Calculated properties

Compound, Case, Functional, Remark, Lattice vector length along the metal-oxygen chain axis [Å], Lattice constant along the halogen-bridged axis [Å], Separation of the two outermost atomic planes [Å], "Dimerization, long minus short halogen-bridged metal–metal distance [Å]"
"monolayer of NbOI2-type TaOClI (Cl and I on alternate bridges, with the metals paired across Cl)", relaxed from a polar start, r²SCAN, not checked against measurements; it has no polar well, 3.856, 7.154, 3.93, 1.334